Calculated properties

Formula & Symmetry & Functional & Result \\
\hline
Ba$_{2}$Bi$_{2}$O$_{2}$Se$_{3}$ & C2/m, #12 & r2SCAN+rVV10 & elastic constant (C46) 5.8 GPa \\
Na$_{14}$Zn$_{2}$S$_{9}$ & P$\bar{3}$, #147 & DFT (r2SCAN) & field gradient Vzz (Zn) -0.50 ×10²¹ V/m²; field gradient's asymmetry (Zn) 0.00; quadrupole coupling size (Zn) 1.46 MHz; highest NQR line (Zn) 0.439 MHz \\
Rb$_{2}$Ag$_{2}$SiS$_{4}$ & C2/c, #15 & r2SCAN+rVV10 & volume 25 Å³/atom \\
Zr3PdPt2InAl2 & Amm2 & DFT (r2SCAN) & colour CIELAB (L*) 81; colour CIELAB (a*) -2; colour CIELAB (b*) 6; colour CIELAB (C*) 6 \\